{"formula": "NaNbO3", "sg": "P-1", "xc": "DFT (r2SCAN)", "formation energy [eV per atom]": -2.68, "experiment": "NaNbO3 (rhombic, Pbcm): formation enthalpy -1325 kJ/mol (298 K)"}
{"formula": "AlOI", "sg": "Pca21", "xc": "HSE06+D3", "formation energy [eV per atom]": -2.03}
{"formula": "SnAs", "sg": "Pbam", "xc": "r2SCAN+rVV10", "formation energy [eV per atom]": -0.05}
{"formula": "Nb₃GaSi₅", "sg": "C2", "xc": "DFT (r2SCAN)", "formation energy [eV per atom]": -0.49}